First-principles data

1. LuRuC in P4_2/mmc: r²SCAN+rVV10 free-carrier plasma frequency along the direction where it is highest 5.50 eV, ħω_p,max − ħω_p,min 2.04 eV